Calculated properties

Sc3ON2 (C2/m) by r2SCAN => calculated band gap 0.00 eV
InTlP2 (P-4m2) by r2SCAN+rVV10 => bulk modulus 63 GPa